Calculations on ZrWTc2 (Fm-3m) with G0W0 from r2SCAN yield a τe at 2 eV (G₀W₀) of 11.02 fs, a hot-electron inelastic mean free path at 2 eV calculated with G0W0 of 4.2 nm, a hot-electron inelastic mean free path at 5 eV calculated with G0W0 of 1.0 nm, a G0W0 quasiparticle lifetime of holes 2 eV below the Fermi level of 17.5 fs and a G0W0 hole inelastic mean free path at 2 eV of 7.5 nm.
Calculations on HfMoN2 (Pnma) with G0W0 from r2SCAN yield a τe at 2 eV (G₀W₀) of 6.4 fs, a hot-electron inelastic mean free path at 2 eV calculated with G0W0 of 1.7 nm, a hot-electron inelastic mean free path at 5 eV calculated with G0W0 of 0.6 nm, a G0W0 quasiparticle lifetime of holes 2 eV below the Fermi level of 8.1 fs and a G0W0 hole inelastic mean free path at 2 eV of 2.1 nm.
Calculations on Ti3GeC2 MAX phase with G0W0 from r2SCAN yield a τe at 2 eV (G₀W₀) of 7.5 fs, a hot-electron inelastic mean free path at 2 eV calculated with G0W0 of 2.1 nm, a hot-electron inelastic mean free path at 5 eV calculated with G0W0 of 0.5 nm, a G0W0 quasiparticle lifetime of holes 2 eV below the Fermi level of 17.1 fs and a G0W0 hole inelastic mean free path at 2 eV of 5.46 nm.
Calculations on C49 HfSi2 (Cmcm) with G0W0 from r2SCAN yield a τe at 2 eV (G₀W₀) of 15.3 fs, a hot-electron inelastic mean free path at 2 eV calculated with G0W0 of 8.8 nm, a hot-electron inelastic mean free path at 5 eV calculated with G0W0 of 1.6 nm, a G0W0 quasiparticle lifetime of holes 2 eV below the Fermi level of 18.7 fs and a G0W0 hole inelastic mean free path at 2 eV of 10.6 nm.
With G0W0 from r2SCAN, we obtain for KCu4As2 (R-3m) a τe at 2 eV (G₀W₀) of 11.2 fs, a hot-electron inelastic mean free path at 2 eV calculated with G0W0 of 5.9 nm, a hot-electron inelastic mean free path at 5 eV calculated with G0W0 of 1.5 nm, a G0W0 quasiparticle lifetime of holes 2 eV below the Fermi level of 6.9 fs and a G0W0 hole inelastic mean free path at 2 eV of 0.83 nm.
With G0W0 from r2SCAN, we obtain for ZrRh2Au (Fm-3m) a τe at 2 eV (G₀W₀) of 9.1 fs, a hot-electron inelastic mean free path at 2 eV calculated with G0W0 of 3.7 nm, a hot-electron inelastic mean free path at 5 eV calculated with G0W0 of 2.0 nm, a G0W0 quasiparticle lifetime of holes 2 eV below the Fermi level of 2.7 fs and a G0W0 hole inelastic mean free path at 2 eV of 0.9 nm.
With G0W0 from r2SCAN, we obtain for MgAu3 (P63/mmc) a τe at 2 eV (G₀W₀) of 13.9 fs, a hot-electron inelastic mean free path at 2 eV calculated with G0W0 of 18.5 nm, a hot-electron inelastic mean free path at 5 eV calculated with G0W0 of 4.3 nm, a G0W0 quasiparticle lifetime of holes 2 eV below the Fermi level of 18.1 fs and a G0W0 hole inelastic mean free path at 2 eV of 11.1 nm.
Calculations on CaAl2Ge2 (P-3m1) with G0W0 from r2SCAN yield a τe at 2 eV (G₀W₀) of 15.7 fs, a hot-electron inelastic mean free path at 2 eV calculated with G0W0 of 10.4 nm, a hot-electron inelastic mean free path at 5 eV calculated with G0W0 of 2.2 nm, a G0W0 quasiparticle lifetime of holes 2 eV below the Fermi level of 12.0 fs and a G0W0 hole inelastic mean free path at 2 eV of 6.8 nm.
Calculations on WSi (P4/nmm) with G0W0 from r2SCAN yield a τe at 2 eV (G₀W₀) of 14.1 fs, a hot-electron inelastic mean free path at 2 eV calculated with G0W0 of 7.3 nm, a hot-electron inelastic mean free path at 5 eV calculated with G0W0 of 2.2 nm, a G0W0 quasiparticle lifetime of holes 2 eV below the Fermi level of 17.7 fs and a G0W0 hole inelastic mean free path at 2 eV of 6.7 nm.
With G0W0 from r2SCAN, we obtain for Hf3NbC4 (Pm-3m) a τe at 2 eV (G₀W₀) of 7.7 fs, a hot-electron inelastic mean free path at 2 eV calculated with G0W0 of 4.5 nm, a hot-electron inelastic mean free path at 5 eV calculated with G0W0 of 1.4 nm, a G0W0 quasiparticle lifetime of holes 2 eV below the Fermi level of 17.3 fs and a G0W0 hole inelastic mean free path at 2 eV of 13.1 nm.
With G0W0 from r2SCAN, we obtain for HfTiC2 (R-3m) a τe at 2 eV (G₀W₀) of 18.4 fs, a hot-electron inelastic mean free path at 2 eV calculated with G0W0 of 9.2 nm, a hot-electron inelastic mean free path at 5 eV calculated with G0W0 of 1.6 nm, a G0W0 quasiparticle lifetime of holes 2 eV below the Fermi level of 15.5 fs and a G0W0 hole inelastic mean free path at 2 eV of 8.4 nm.
With G0W0 from r2SCAN, we obtain for MgBi2 (C2/m) a τe at 2 eV (G₀W₀) of 8.6 fs, a hot-electron inelastic mean free path at 2 eV calculated with G0W0 of 6.6 nm, a hot-electron inelastic mean free path at 5 eV calculated with G0W0 of 1.7 nm, a G0W0 quasiparticle lifetime of holes 2 eV below the Fermi level of 6.0 fs and a G0W0 hole inelastic mean free path at 2 eV of 4.5 nm.
Calculations on SrAu5Zn (I-4m2) with G0W0 from r2SCAN yield a τe at 2 eV (G₀W₀) of 10.0 fs, a hot-electron inelastic mean free path at 2 eV calculated with G0W0 of 9.1 nm, a hot-electron inelastic mean free path at 5 eV calculated with G0W0 of 1.62 nm, a G0W0 quasiparticle lifetime of holes 2 eV below the Fermi level of 12.4 fs and a G0W0 hole inelastic mean free path at 2 eV of 5.2 nm.
With G0W0 from r2SCAN, we obtain for WC-type MoN a τe at 2 eV (G₀W₀) of 4.3 fs, a hot-electron inelastic mean free path at 2 eV calculated with G0W0 of 1.5 nm, a hot-electron inelastic mean free path at 5 eV calculated with G0W0 of 0.5 nm, a G0W0 quasiparticle lifetime of holes 2 eV below the Fermi level of 10.6 fs and a G0W0 hole inelastic mean free path at 2 eV of 3.9 nm.
Calculations on SrCu2Ga (R-3m) with G0W0 from r2SCAN yield a τe at 2 eV (G₀W₀) of 4.6 fs, a hot-electron inelastic mean free path at 2 eV calculated with G0W0 of 3.1 nm, a hot-electron inelastic mean free path at 5 eV calculated with G0W0 of 0.9 nm, a G0W0 quasiparticle lifetime of holes 2 eV below the Fermi level of 6.5 fs and a G0W0 hole inelastic mean free path at 2 eV of 3.4 nm.
With G0W0 from r2SCAN, we obtain for SrAuP (P63/mmc) a τe at 2 eV (G₀W₀) of 17.5 fs, a hot-electron inelastic mean free path at 2 eV calculated with G0W0 of 8.0 nm, a hot-electron inelastic mean free path at 5 eV calculated with G0W0 of 1.9 nm, a G0W0 quasiparticle lifetime of holes 2 eV below the Fermi level of 20.3 fs and a G0W0 hole inelastic mean free path at 2 eV of 8.5 nm.
With G0W0 from r2SCAN, we obtain for Ni4GaGe3 (Pmc21) a τe at 2 eV (G₀W₀) of 9.2 fs, a hot-electron inelastic mean free path at 2 eV calculated with G0W0 of 5.6 nm, a hot-electron inelastic mean free path at 5 eV calculated with G0W0 of 1.6 nm, a G0W0 quasiparticle lifetime of holes 2 eV below the Fermi level of 5.5 fs and a G0W0 hole inelastic mean free path at 2 eV of 0.5 nm.
With G0W0 from r2SCAN, we obtain for AgAl3 (Pmmn) a τe at 2 eV (G₀W₀) of 13.8 fs, a hot-electron inelastic mean free path at 2 eV calculated with G0W0 of 17.6 nm, a hot-electron inelastic mean free path at 5 eV calculated with G0W0 of 3.6 nm, a G0W0 quasiparticle lifetime of holes 2 eV below the Fermi level of 11.9 fs and a G0W0 hole inelastic mean free path at 2 eV of 13.0 nm.
Calculations on Nb3B2 (P-3m1) with G0W0 from r2SCAN yield a τe at 2 eV (G₀W₀) of 6.6 fs, a hot-electron inelastic mean free path at 2 eV calculated with G0W0 of 3.8 nm, a hot-electron inelastic mean free path at 5 eV calculated with G0W0 of 0.7 nm, a G0W0 quasiparticle lifetime of holes 2 eV below the Fermi level of 7.8 fs and a G0W0 hole inelastic mean free path at 2 eV of 1.8 nm.
Calculations on SrRh2B2 (I4/mmm) with G0W0 from r2SCAN yield a τe at 2 eV (G₀W₀) of 6.7 fs, a hot-electron inelastic mean free path at 2 eV calculated with G0W0 of 3.6 nm, a hot-electron inelastic mean free path at 5 eV calculated with G0W0 of 1.1 nm, a G0W0 quasiparticle lifetime of holes 2 eV below the Fermi level of 11.5 fs and a G0W0 hole inelastic mean free path at 2 eV of 4.0 nm.
With G0W0 from r2SCAN, we obtain for Sc3Ni2 (R-3) a τe at 2 eV (G₀W₀) of 3.02 fs, a hot-electron inelastic mean free path at 2 eV calculated with G0W0 of 0.5 nm, a hot-electron inelastic mean free path at 5 eV calculated with G0W0 of 0.2 nm, a G0W0 quasiparticle lifetime of holes 2 eV below the Fermi level of 6.0 fs and a G0W0 hole inelastic mean free path at 2 eV of 0.3 nm.
Calculations on Ti2Si3 (Fmmm) with G0W0 from r2SCAN yield a τe at 2 eV (G₀W₀) of 6.5 fs, a hot-electron inelastic mean free path at 2 eV calculated with G0W0 of 1.8 nm, a hot-electron inelastic mean free path at 5 eV calculated with G0W0 of 0.77 nm, a G0W0 quasiparticle lifetime of holes 2 eV below the Fermi level of 9.4 fs and a G0W0 hole inelastic mean free path at 2 eV of 3.3 nm.
Calculations on Li2Cu3Ge (R-3m) with G0W0 from r2SCAN yield a τe at 2 eV (G₀W₀) of 9.1 fs, a hot-electron inelastic mean free path at 2 eV calculated with G0W0 of 7.8 nm, a hot-electron inelastic mean free path at 5 eV calculated with G0W0 of 2.2 nm, a G0W0 quasiparticle lifetime of holes 2 eV below the Fermi level of 13.4 fs and a G0W0 hole inelastic mean free path at 2 eV of 4.3 nm.